Computed values

Calculations on Zn<sub>3</sub>In<sub>2</sub>Te<sub>6</sub> (R3) with HSEsol yield a V/N of 31.1 Å³ per atom.